Calculated properties

compound, symmetry, case, method, remark, result
1T-NbS2, -, "neutral V_Nb, +1% biaxial (0001) strain, 27-atom supercell, Nb-rich conditions", PET-OMAD-S (machine-learned potential), doubtful: it includes the strain energy of another functional's geometry, E_f 4.51 eV
KO2Sc, #166, "(11-20) surface, 8.0 Å thick film", HSE06, -, IP 4.60 eV
ordered Na0.5Li0.5Ta0.5Nb0.5O3, #146, -, LDA, doubtful, electron effective mass 1.17 m_0
Au2Bi, Fd-3m, "neutral Au vacancy, 24-atom cell", r²SCAN, -, average outward relaxation of the first-neighbor shell around the defect -0.081 Å; maximum host-atom displacement 0.237 Å
AlInO3, #155, "N_O (4-fold site), 4.17% N-doped", GGA-PBE, -, total magnetization of the cell 1 Bohr magnetons; largest single-site spin moment (m_max) 0.471 Bohr magnetons
Ti2Si3C5, P3m1, "neutral C vacancy (site 2 of 5), 30-atom cell, from the pure elements", MACE-MPA-0 (machine-learned potential), -, E_f 1.65 eV
Si4TaTi, #12, "(100) surface, 13.6 Å thick film", r²SCAN, -, mean distance to the closest neighbouring atom 2.527 Å; vertical distance between the film's topmost and bottommost nuclei 12.13 Å; shortest interatomic distance 2.367 Å
HgSb4, #14, "(001) surface, 9.5 Å thick film", GGA-PBE, -, specific surface energy 0.31 J m⁻²